DFT results

MoSi2(101)/Bi2Se3(0001) stack | r²SCAN+rVV10 | closest atomic contact across the interface 2.26 angstrom | dipole-induced potential shift at the interface 0.149 eV
HoS(100)/Si3Ge(110) [diamond structure (100)] stack | r²SCAN+rVV10 | closest atomic contact across the interface 2.73 angstrom | dipole-induced potential shift at the interface -2.49 eV
Li(100)/trigonal GeO2(10-11) stack | r²SCAN+rVV10 | closest atomic contact across the interface 1.87 angstrom
Ca(111)/AgCuS(100) stack | r²SCAN+rVV10 | closest atomic contact across the interface 2.58 angstrom | dipole-induced potential shift at the interface -1.88 eV